Calculated properties

| crystal | symmetry | case | functional | remark | result |
|---|---|---|---|---|---|
| As4 Ge1 Hg2 Si1(001) surface | I-4, #82 | terminated by 2 As, with HgSi beneath and, on the other side, HgGe-terminated, with 2 As beneath | r²SCAN+rVV10 | - | surface energy averaged over both terminations 0.80 J/m²; average isotropic surface stress (positive = tensile) 1.0 N/m |
| Sr2ScGaS5 | Cmc21 | Mg on Sc's site | r²SCAN with HSE06 band edges | - | zero-phonon line for electron capture in charge state 0 2.28 eV; reorganisation energy λ for electron capture by a centre of charge 0 0.63 eV; average phonon energy for electron capture in charge state 0 24 meV; lower bound on the Huang–Rhys factor S for electron capture in charge state 0 26.6; classical barrier for nonradiative electron capture in the 0 charge state 1.09 eV; luminescence band maximum for radiative capture of an electron by the defect with charge 0 1.65 eV |
| Ga1 N1 O1 Zn1(110) surface | Pmc21, #26 | Ga1 N1 O1 Zn1-terminated, with Ga1 N1 O1 Zn1 beneath | r2SCAN | - | outward relaxation of surface O atoms relative to the slab center -0.03 Å; outward relaxation of surface Zn atoms relative to the slab center -0.15 Å; outward relaxation of surface Ga atoms relative to the slab center -0.42 Å; outward relaxation of surface N atoms relative to the slab center 0.12 Å |
| cassiterite (SnO2) | - | C on the Sn site, at the chemical potential limit most favorable to the defect | r²SCAN with HSE06 band edges | further charges may be stable | formation energy for E_F in the middle of the band gap 4.41 eV |